At the transition-state theory on CCSD(T)//PBE0-D3(BJ) level, the gas-phase reaction SiEt(OMe)3 → SiH(OMe)3 + C2H4 (remark: not checked against measurements) shows a common logarithm of the unimolecular rate coefficient in the high-pressure limit (s⁻¹), 200 °C of -26.9, a common logarithm of the unimolecular rate coefficient in the high-pressure limit (s⁻¹), 300 °C of -20.0 and a common logarithm of the unimolecular rate coefficient in the high-pressure limit (s⁻¹), 400 °C of -15.1.
At the RPBE-D3//r2SCAN+rVV10 level, AlCl3 on fluorinated r-TiO2(110) with terminal and bridging F densities of 5.2 and 5.2 nm⁻² (non-dissociative adsorption, θ = 0.87 nm⁻²) (remark: not checked against measurements; the gap nearly closes, so it's sensitive to the cell and method; depends on the slab's thickness; the surface is metastable, as it has a lower form) shows an adsorption energy referenced to half a gas-phase Al2Cl6 molecule of -0.34 eV.
According to transition-state theory on HSE06-D3(BJ)//r2SCAN+rVV10, the reaction PH3(g) → PH2* + H* (dissociative adsorption) at the two atoms of one dimer (bare Ge and bare Ge) on clean 2×1 surface of pseudomorphic Si0.75Ge0.25(001) with the Si in-plane lattice parameter (in-plane strain −1.0%) (surface cell area 2.36 nm²) (remark: r2SCAN+rVV10 missed its lab check on barriers; one random arrangement of the alloy; the adsorbed state is at another site) has a log10 k_ads→TS (k in s⁻¹) at 400 °C of 3.8, a log10 k_ads→TS (k in s⁻¹) at 600 °C of 5.8, a log10 k_ads→TS (k in s⁻¹) at 800 °C of 7.0 and a log10 k_ads→TS (k in s⁻¹) at 1000 °C of 7.9.
At the transition-state theory with Eckart tunneling on r2SCAN-D4//ωB97X-D3(BJ) level, the gas-phase reaction Ru(C2H5)Cp(CO) + B(OH)(OSiH3)2 → RuH(OB(OSiH3)2)(C2H5)Cp(CO) (second reactant: a molecular model of boron's hydroxyl; surface modeled: silica) (remark: not checked against measurements) shows a log₁₀[k∞(100 °C)/(cm³ molec⁻¹ s⁻¹)] of -24.3, a log₁₀[k∞(200 °C)/(cm³ molec⁻¹ s⁻¹)] of -22.6, a log₁₀[k∞(300 °C)/(cm³ molec⁻¹ s⁻¹)] of -21.5 and a log₁₀[k∞(400 °C)/(cm³ molec⁻¹ s⁻¹)] of -20.7.
According to r2SCAN+rVV10, a C atom (in CO; bonded to O, and to Ir of the surface) of reacted COS (split into CO (on Ir) and S (on Ir)) on bare Ir(111) (coverage 0.98 per nm²) (remark: other products may be lower) has a bond distance R(C–O) of 1.15 Å, a distance from adsorbate C to the bonded surface Ir atom of 1.83 Å and a vertical offset Δz from the highest non-H atom of the pre-adsorption surface of 2.1 Å.
At the rev-vdW-DF2 level, the Mg_Ti point defect 1.3 Å beneath the Al-terminated (110) surface of γ-TiAl (indices given with respect to the four-atom unit cell) shows a Mg height above the topmost atoms of the clean surface of -0.97 Å, a Mg displacement from the ideal lattice site of 0.35 Å, a Mg–Al nearest-neighbour distance of 2.80 Å, a Mg–Ti nearest-neighbour distance of 2.84 Å, a q_Bader(Mg) of 1.36 e and a maximum atomic displacement d_max in the host of 0.18 Å.
According to DFT (PBEsol), a coherent epitaxial Mo film on Al(100) (remark: the same calculation in r2SCAN+rVV10 missed its lab check on wetting) has an energy per atom to add ML 1, referenced to strain-free bulk metal (negative if wetting) of 1.17 eV, an areal energy cost of depositing the first monolayer from the bulk metal (negative if favorable) of 2.33 J m-2, a first-layer binding energy per atom with respect to isolated gas-phase atoms (positive if bound) of 5.95 eV and an energy cost per atom of placing the first monolayer in the second layer, with the substrate's top layer above it of -1.01 eV.
According to rev-vdW-DF2, NO adlayer on the Si-terminated TaSi2 (10-12) facet (1.53 nm² surface supercell) (remark: not checked against measurements; the surface itself rearranges; at best metastable in rev-vdW-DF2; lies above a mixture of thinner and denser layers in rev-vdW-DF2) has an integral adsorption energy per adsorbate at 8.5 nm⁻² (negative if bound) of -1.97 eV.
According to r2SCAN+rVV10, lone Cs atom on a substrate-free pristine 1H-WS2 single layer (remark: not checked against measurements) has a trans-sheet penetration energy barrier measured from the as-landed position of 15.33 eV and an out-of-plane migration barrier through the layer, starting at the deepest site of 15.35 eV.
At the r2SCAN+rVV10 level, the etch step (*Si)2SiF2 + HF(g) + H2O(g) → (*Si)SiF3 + *SiH + H2O(g) (HF breaking the Si-Si back bond, with H2O as the proton's relay; once the site has reacted with 1 HF) on Si(111) covered by 1 ML H (one per top Si atom) (surface unit cell of 1.15 nm²) shows a ΔZPE of activation from the adsorbed state of -0.09 eV, a difference in zero-point vibrational energy between the transition state and the separated reactants of 0.08 eV, a ZPE correction to the co-adsorption energy of the two molecules in the pre-reaction state of 0.16 eV and a ZPE correction to the reaction energy (separated reactants → separated products) of 0.04 eV.
According to DFT (r2SCAN), cleavage fracture on (10-10) planes in aluminum(III) oxide (R-3c) (corundum prototype, both fracture faces ending in O planes originally 1.15 Å apart) (remark: not checked against measurements) has an ideal work of separation W_sep to create two unrelaxed surfaces of 7.76 J m-2, an ideal cleavage strength (rigid separation) of 56.2 GPa, a separation δ at maximum traction of 0.52 Å and an unrelaxed work of separation per bond broken of 1.87 eV.
At the r2SCAN with HSE06 band edges level, an erbium-on-germanium substitution in zinc-blende Ge₀.₅Si₀.₅ (with chemical potentials relative to the elements of 0 eV for Er and 0 eV for Ge) (remark: not converged with the cell's size; the guest's 4f shell is frozen; not checked against measurements) shows a defect formation energy ΔHD,q (q = +1, EF = EV) of 2.20 eV and a defect formation energy ΔHD,q (q = 0, EF = EV) of 2.42 eV.
At the r2SCAN+rVV10 level, a free-standing (111) slab of polar orthorhombic (Pca21) HfO2 with 2 cation layers (bulk P ∥ c, 1×2 cell, 1 × (O²⁻ addition at the +P face, O²⁻ removal at the −P face) per 90 Å² cell, ±P as cut) (remark: not checked against measurements; the film left that phase as it relaxed, and what it became depends on the search) shows a deviation of the cation interplanar spacing d_1,2 from its bulk value (planes indexed from the surface with positive polarization charge) of 6.5 %.
According to r2SCAN+rVV10, Me2S2 adsorbed on α-cristobalite SiO2(101) with 4.9 single silanols per nm² (coverage 0.61 per nm², intact) has a Q_Bader(adsorbate), net of 0.09 e and a vacuum-level change caused by the adsorbate of -0.50 eV.
At the r2SCAN+rVV10 + harmonic transition-state theory on rescaled rev-vdW-DF2 geometries and vibrations level, N penetration into Ru(10-10) (starting at the energetically preferred surface site and ending at the preferred site in the first 2.15 Å below the surface, 1.4 N atoms/nm²) shows a log₁₀ rate constant (s⁻¹) at 200 °C of -4.7, a log₁₀ rate constant (s⁻¹) at 300 °C of -1.6 and a log₁₀ rate constant (s⁻¹) at 400 °C of 0.6.
According to DFT (r2SCAN), a molecule of O2 occupying an interstice in an amorphous oxide of In and Zn in the atomic ratio 1:2 (at a site beside a void where it rests at charge 0 as a triplet O2 molecule, with O bonded to In at 2.52 Å, In at 2.55 Å, and O bonded to Zn at 2.49 Å) (remark: a learned potential made the glass; not checked against measurements, and a related check on crystals missed; one site in one model) has an acceptor level (0/−1) below Ec of 0.48 eV.